First-principles data

Sc(CH3NC(CH3)NCH2)Cp2 adsorbed on Al/Sc-terminated Al3Sc(111)
functional: r²SCAN+rVV10//rev-vdW-DF2
remark: the same calculation in rev-vdW-DF2 missed its lab check; some starts fell apart, so it may be short-lived
formation energy (against Sc(s), CH4(g), NH3(g) and H2(g)): 13.30 eV

a-In-Ga-Zn-O (In:Ga:Zn = 4:1:1) containing an O_i defect, at a site where it rests at charge 0 as a peroxide ion, with O bonded to In at 2.16 Å, In at 2.18 Å, and O bonded to Zn at 2.07 Å, In at 2.32 Å, In at 2.40 Å, Fermi level at the conduction band minimum, against ½O2
functional: r2SCAN meta-GGA
remark: a learned potential made the glass; not checked against measurements, and a related check on crystals missed; a single hole may be bound too weakly; one site in one model
formation energy (charge -1): 0.02 eV

(CH3)3CNH adsorbed on the Hf/N termination of HfN(100)
functional: r²SCAN+rVV10//rev-vdW-DF2
remark: the same calculation in rev-vdW-DF2 missed its lab check; the program warned about an electronic state
formation energy (against CH4(g), NH3(g) and H2(g)): 1.32 eV

molecular N2 trapped interstitially in an amorphous In/Ga/Zn oxide, In:Ga:Zn = 3:2:1, next to a cavity, relaxed structure at charge 0: N2 molecule bound to In through one N at 2.63 Å, other N not metal-bound, EF at CBM, vs. N2(g)
functional: DD-PBE0
remark: a learned potential made the glass; not checked against measurements; without dispersion; one site in one model
formation energy (charge 0): 1.25 eV

CHNH2 adsorbate on Ru/Si-terminated RuSi(110) in the CsCl structure
functional: optB88-vdW//rev-vdW-DF2
remark: the same calculation in rev-vdW-DF2 missed its lab check
formation energy (against CH4(g), NH3(g) and H2(g)): 1.20 eV

Al(CH3)2Cl2 adsorbed on Al/Ir-terminated IrAl(110)
functional: rev-vdW-DF2
remark: this method missed its lab check; some starts fell apart, so it may be short-lived
formation energy (against Al(s), CH4(g), HCl(g) and H2(g)): -2.24 eV

IrO2 (P42/mnm), neutral Ir vacancy
functional: r2SCAN meta-GGA
remark: not checked against measurements
formation energy (against bulk Ir): 3.88 eV

atomic C adsorbed on Al-terminated θ-CuAl2(001) precovered with 10.9 O per nm², periodic surface cell of 1.46 square nanometres
functional: optB88-vdW//rev-vdW-DF2
remark: the same calculation in rev-vdW-DF2 missed its lab check on clean surfaces; the surface itself rearranges; the layer rearranges into a higher form than its reference, and a lower one may exist; the layer has a lower arrangement that the search missed; may include a further rebuilding of the surface
formation energy (against CH4(g) and H2(g)): 1.43 eV
change in adsorption energy from the clean surface (positive if weaker): -0.40 eV

CH3CHCHC/Ru(10-11)
functional: r²SCAN+rVV10//rev-vdW-DF2
remark: the same calculation in rev-vdW-DF2 missed its lab check
formation energy (against CH4(g) and H2(g)): 2.54 eV

cyclo-CCCH2CH2CCCH2CH adsorbed on Ir(111)
functional: r²SCAN+rVV10//rev-vdW-DF2
remark: the same calculation in rev-vdW-DF2 missed its lab check
formation energy (against CH4(g) and H2(g)): 7.71 eV

a-In-Ga-Zn-O (In:Ga:Zn = 3:1:2) containing an O_i defect, site hosting a peroxo group at defect charge 0, one O neighboring Zn at 2.16 Å and In at 2.21 and 2.40 Å, its partner In at 2.12 and 2.25 Å, Fermi level at the bottom of the conduction band, with respect to 1/2 O2
functional: HSE06 hybrid DFT
remark: a learned potential made the glass; not checked against measurements, and a related check on crystals missed; one site in one model
formation energy (charge 0): 0.65 eV

CCN adsorbed on Si-terminated C54-TiSi2(111)
functional: optB88-vdW//rev-vdW-DF2
remark: the same calculation in rev-vdW-DF2 missed its lab check; the surface itself rearranges
formation energy (against CH4(g), NH3(g) and H2(g)): 3.32 eV

SiHF/Rh(211)
functional: rev-vdW-DF2
remark: this method missed its lab check; some starts fell apart, so it may be short-lived
formation energy (against HF(g), SiH4(g) and H2(g)): -3.26 eV

OCCHCO adsorbed on Co(0001)
functional: rev-vdW-DF2
remark: this method missed its lab check
formation energy (against H2O(g), CH4(g) and H2(g)): 4.19 eV

+2 charge state of the peroxide created when holes self-trap in amorphous 10:1:1 In-Ga-Zn oxide, on atoms within a few Å of an O site at the top of the valence band, originally bonded to Ga at 1.90 Å, Zn at 2.07 Å, In at 2.20 Å, In at 2.27 Å, Fermi level at the conduction band minimum, against the perfect film
functional: r2SCAN meta-GGA
remark: a learned potential made the glass; not checked against measurements, and a related check on crystals missed; one site in one model
formation energy (charge +2): 1.65 eV

TiN (Fm-3m), neutral Ti vacancy, rich limits set by the pure elements or spontaneous vacancies, ignoring other compounds
functional: r2SCAN meta-GGA
remark: not checked against measurements
formation energy (Ti-rich): 2.22 eV
formation energy (N-rich): 0.00 eV

interstitial F in amorphous In-Ga oxide (In:Ga = 1:2), at a site where it rests at charge -1 as a fluoride ion, with F bonded to Ga at 1.94 Å, In at 2.28 Å, Fermi level at the conduction band minimum, against ½F2
functional: r2SCAN meta-GGA
remark: a learned potential made the glass; not checked against measurements; one site in one model; includes a lasting rearrangement of the glass
formation energy (charge -1): -3.61 eV

amorphous InGaZnO4 (quenching rate = 270 K/ps) with one O atom replaced by Cl, O position, pre-defect bond distances (Å): 1.87 (Ga), 2.03 (Zn), 2.05 (Zn), 2.26 (In), EC − EF = 0, ref. ½Cl2 and ½O2
functional: r2SCAN meta-GGA
remark: a learned potential made the glass; not checked against measurements; one site in one model; in a larger cell the conduction band may take its electrons; includes a lasting rearrangement of the glass
formation energy (charge -1): 2.27 eV

BCl adsorbed on Mo(110) precovered with 23.2 B per nm², 1.12 nm² cell
functional: RPBE//rev-vdW-DF2
remark: the same calculation in rev-vdW-DF2 missed its lab check on clean surfaces
formation energy (against BH3(g), HCl(g) and H2(g)): -2.20 eV
change in adsorption energy from the clean surface (positive if weaker): -0.23 eV

near-interfacial V_O in an amorphous HfO2/In3GaZn2O8 bilayer, both layers amorphous, 3-coordinated site (all Hf) in a-HfO2, 5.5 Å away from interface 2, EF at the top of the a-In3GaZn2O8 valence band, μ set by molecular O2
functional: r2SCAN meta-GGA
remark: one site in one model; not converged with the cell's size; a lower structure may be missing; not checked against measurements
formation energy (charge +2): 0.09 eV

chlorine-on-oxygen substitutional defect in amorphous indium-gallium-zinc oxide (In:Ga:Zn molar ratio of 1:1:2), replacing O that was bonded to Zn at 1.93, 2.01 and 2.11 Å and In at 2.08 Å, Fermi energy at the conduction band edge, with respect to ½Cl2 and ½O2
functional: DD-PBE0
remark: a learned potential made the glass; not checked against measurements; one site in one model; the ion has left its site, so it's more like an interstitial near a neutral vacancy
formation energy (charge -1): 1.51 eV

tungsten carbide (No. 187), Va_C^0
functional: r2SCAN meta-GGA
remark: not checked against measurements
formation energy (against diamond): 2.63 eV

Rh(C2H4)2Cp adsorbed on Al/Rh-terminated RhAl(110)
functional: r²SCAN+rVV10//rev-vdW-DF2
remark: the same calculation in rev-vdW-DF2 missed its lab check
formation energy (against Rh(C2H4)2Cp(g)): -0.95 eV
formation energy (against Rh(s), CH4(g) and H2(g)): 10.57 eV

interstitial H near the interface of amorphous ZrO2 on amorphous Al2O3, 0.6 Å into the amorphous Al2O3 from interface 1, bonded to 1 O at charge +1, bonded to 1 Al + 1 Zr at charge -1, Fermi level at the VBM of amorphous ZrO2, against H2 molecules
functional: HISS
remark: one site in one model; not checked against measurements
formation energy (charge +1): -3.84 eV
formation energy (charge -1): 4.92 eV